Calculated properties

With r2SCAN + spin-orbit coupling, we obtain for NaCdPO4 (No. 62) a spin-splitting energy ΔE (VB) of 0.00 meV, a valence-band spin-splitting coefficient α of 0.00 eV Å, a spin-splitting energy ΔE (CB) of 0.00 meV and a k-linear conduction-band spin-splitting coefficient of 0.00 eV Å.

Calculations on La2Pd4AuSn3 (P-4m2) with r²SCAN yield a density of states at the Fermi level of 0.60 per eV per atom.

Calculations on Sr5Si2Bi (No. 140) with r²SCAN yield a B0 of 34 GPa.

With r²SCAN, we obtain for Rh2VSn (I4/mmm) a mean atoms-in-molecules (AIM) charge on Rh of -0.83 e, a mean atoms-in-molecules (AIM) charge on V of 1.14 e and a mean atoms-in-molecules (AIM) charge on Sn of 0.51 e.